Calculated properties

We ran MS0 on RhAlH6 (R-3m, #166) and found that its formation energy is 0.24 eV/atom.